TiN/o-Hf₀.₅Zr₀.₅O₂/TiN stack in short circuit ((001)-oriented Pca2_1 film, Ti-terminated (111) electrodes), 8 cation planes, ordered alloy model, TiN in the rock-salt structure strained to fit the film, abrupt interfaces with a single polar domain, P counted from cubic fluorite, top-interface first electrode plane with its metal swapped for Pt, polarized toward the top interface
functional: RPBE on r²SCAN+rVV10 geometries
remark: not checked against measurements; an electrode reconstructed; the reference film became distorted at an interface
shift of the top interface's electron barrier from the unmodified interface's: 2.25 eV